Computed values

| formula | system | theory | remark | d_NN(Mo–Se) at q = +4 [angstrom] | d_NN(Mo–Se) at q = +3 [angstrom] | d_NN(Mo–Se) at q = +2 [angstrom] |
|---|---|---|---|---|---|---|
| rock-salt lead monoselenide | Mo_i | DFT-HSE06 | this charge state isn't settled | 2.46 | 2.54 | 2.59 |